Within r²SCAN, Rh2CeGe2 in I4/mmm is found to have a mean Ce Bader volume of 20.3 Å³, a mean Rh Bader volume of 18.6 Å³ and a mean Ge Bader volume of 16.8 Å³.